Formula & Symmetry & System & Functional & Remark & [ρ(B) − ρ(0)]/ρ(0) (orbital, B ⊥ J, mean of three axes, Bλ = 100 T nm) [%] & [ρ(B) − ρ(0)]/ρ(0) (orbital, B ⊥ J, mean of three axes, Bλ = 1000 T nm) [%] & Orbital LMR at B × MFP = 100 T nm (mean of three axes) [%] & Orbital LMR at B × MFP = 1000 T nm (mean of three axes) [%] \\
\hline
hexagonal LuAuGe & P6$_3$mc & r2SCAN structure & r2SCAN + SOC + Boltzmann transport with a constant mean free path & not checked against measurements & 3.2 & 140 & 0.73 & 14 \\